Calculated properties

Pt₂AuAl (P4/mmm, no. 123)
functional: optPBE-vdW
density of electronic states g(E) within roughly 0.2 eV on either side of the Fermi level: 0.157 states/eV per atom

ThSi2-type YSi₂, +3% (110) biaxial strain
functional: PET-OMat-S (machine-learned potential)
lowest zone-center optical phonon frequency (negative if imaginary): 82.78 cm-1